At the DFT (PBE) level, ScGaO3 in R3c (-2% biaxial strain in the (0001) plane) shows an out-of-plane strain normal to (0001) of 1.745 %.

At the DFT (LDA) level, zinc germanium dinitride in R3m (under biaxial strain of -1.6% in the (0001) plane) shows an out-of-plane strain normal to (0001) of 0.902 %.

According to DFT (PBEsol), w-boron nitride (under biaxial strain of -3% in the (0001) plane) has an out-of-plane strain normal to (0001) of 0.344 %.

At the DFT (PBEsol) level, Bi4TeSe3 in R-3m (-1% biaxial strain in the (0001) plane) shows an out-of-plane strain normal to (0001) of 1.704 %.

According to DFT (PBEsol), 51R-carborundum in R3m (under biaxial strain of -1% in the (0001) plane) has an out-of-plane strain normal to (0001) of 0.219 %.

According to DFT (PBEsol), AgK5Se3 in P-62m (under biaxial strain of -1.5% in the (0001) plane) has an out-of-plane strain normal to (0001) of 0.034 %.

According to DFT (r2SCAN), aluminium nitride (under biaxial strain of -0.75% in the (0001) plane) has an out-of-plane strain normal to (0001) of 0.403 %.

According to DFT (PBE), Li2NbO6Ta in R3 (under biaxial strain of +0.75% in the (0001) plane) has an out-of-plane strain normal to (0001) of -0.203 %.